Calculated properties

Q: What does DFT-PBEsol give for RuSi2 (Fm-3m)?
A: The ρ_calc is 5.856 g cm⁻³, the mean distance to the closest neighbouring atom is 2.437 angstrom, the unit cell dimension a is 5.629 angstrom and the mean distance d_avg of the 8 nearest atoms from the Ru site is 2.437 angstrom.

Task: estimate the GW (G0W0@PBE) result for rutile (titanium dioxide) (-1.5% biaxial strain in the (110) plane).
Answer: computed direct gap E_g,dir 3.332 eV
When unstrained TiO2 (rutile, P42/mnm) is measured, the smallest direct gap is 3.2 eV.